Computed values

La6RuGa2 (P-62m) by r2SCAN meta-GGA → E_form -0.41 eV/atom
LiZn5Ni24O30 (C2/m) by r2SCAN+U → E_form -1.31 eV/atom
CdIn15O24 (R-3) by r2SCAN meta-GGA → E_form -1.77 eV/atom
K2Ca3Pt9P7 (P-6) by r2SCAN+rVV10 → E_form -0.75 eV/atom
MgGaIO6 (P321) by r2SCAN meta-GGA → E_form -1.46 eV/atom
Bi3NbV2O12 (P-4) by r2SCAN meta-GGA → E_form -2.15 eV/atom
KAu6Sb2 (P4/mmm) by r2SCAN meta-GGA → E_form -0.14 eV/atom
type-I clathrate Ba4Au3Ge20 by r2SCAN+rVV10 → E_form -0.38 eV/atom
Nb2PSe2 (P6_3/mmc) by r2SCAN meta-GGA → E_form -1.03 eV/atom
K2Si2O5 (Cmme) by r2SCAN meta-GGA → E_form -2.71 eV/atom [lab value: K2Si2O5 (monoclinic, Cc): formation enthalpy = -2508.7 kJ/mol (298 K)]
K2ScCuP2 (P-4m2) by r2SCAN+rVV10 → E_form -0.82 eV/atom
KNaIn2Te4 (P4/mcc) by r2SCAN+rVV10 → E_form -0.80 eV/atom
Ba4CaGe2Bi (I4/mcm) by r2SCAN meta-GGA → E_form -0.81 eV/atom
Co9GeSi2 (Pmmn) by r2SCAN meta-GGA → E_form -0.17 eV/atom
Cs3VTe4 (Pnma) by DFT (PBEsol) → E_form -0.77 eV/atom
NaCl-type AgI by r2SCAN+rVV10 → E_form -0.26 eV/atom [lab value: AgI (phase not stated): formation enthalpy = -61.84 kJ/mol (298 K)]